Calculated properties

[r2SCAN] Al12 Hg4 Mg13 (No. 217): formation energy = 0.01 eV/atom
[r²SCAN+rVV10] Sb3AsS4Br3Cl (P1): formation energy = -0.51 eV/atom
[r2SCAN] Mg2NiIr2Si (Cmcm): formation energy = -0.58 eV/atom
[r²SCAN+D4] Ge1 Te2 (No. 14): formation energy = -0.03 eV/atom
[r²SCAN+rVV10] Cs2Sr3Ti4O11F2 (Amm2): formation energy = -3.39 eV/atom
[r2SCAN] Ir1 Ru1 Sn6 (No. 20): formation energy = -0.12 eV/atom
[r2SCAN] Au1 Rb1 (No. 194): formation energy = -0.17 eV/atom
[r2SCAN] Cr3 O5 (No. 63): formation energy = -2.29 eV/atom
[r2SCAN] As1 Cd1 P1 (No. 24): formation energy = -0.15 eV/atom
[r²SCAN+rVV10] F4 O4 Sn3 (No. 13): formation energy = -2.24 eV/atom
[r2SCAN] Au1 Ca2 Ge3 (No. 69): formation energy = -0.67 eV/atom
[r2SCAN] As2 Ba1 Sn1 (No. 15): formation energy = -0.78 eV/atom
[r²SCAN+rVV10] Be3 Hg1 I6 (No. 148): formation energy = -0.51 eV/atom
[r2SCAN] Pd5 Pt3 Si8 Sr1 Tl1 (No. 6): formation energy = -0.61 eV/atom
[r²SCAN+rVV10] H3 N1 O3 W1 (No. 1): formation energy = -1.40 eV/atom
[r2SCAN] Ru1 Th1 Y2 (No. 62): formation energy = -0.36 eV/atom
[HSEsol] Tl2GeO3 (P-1): formation energy = -1.23 eV/atom
[HSE06] Cu1 Lu1 S2 (No. 62): formation energy = -1.55 eV/atom
[r²SCAN+rVV10] Ir2 S1 Sn1 Te2 (No. 4): formation energy = -0.44 eV/atom
[r²SCAN+U] As7 C1 Cu4 La1 O32 Sr7 (No. 6): formation energy = -2.14 eV/atom
[r2SCAN] vaterite-type YBO₃ (No. 15): formation energy = -3.38 eV/atom
[r²SCAN+rVV10] K2Pb2Te3 (I213): formation energy = -0.79 eV/atom
[r²SCANh] Hf11 N16 Ru1 (No. 3): formation energy = -1.57 eV/atom
[r2SCAN] Ag2 As3 Sr3 (No. 63): formation energy = -0.96 eV/atom
[r²SCAN+rVV10] Cr8 P8 Rb1 Sr5 (No. 123): formation energy = -0.76 eV/atom
[r²SCAN+rVV10] TiO2(HF)·H2O (P-1): formation energy = -2.06 eV/atom
[PBEsol] F2 La2 P1 (No. 164): formation energy = -2.85 eV/atom
[r2SCAN] S3 Se1 Si8 Zr12 (No. 25): formation energy = -1.21 eV/atom
[r²SCAN+rVV10] Mg1 Te5 Zn4 (No. 156): formation energy = -0.62 eV/atom
[r²SCAN+rVV10] Cs2 O2 Zn1 (No. 139): formation energy = -1.45 eV/atom
[r2SCAN] PdTi8As4Te8 (P3m1): formation energy = -0.87 eV/atom
[r2SCAN] As4 Cd1 Hg1 Si2 (No. 7): formation energy = -0.12 eV/atom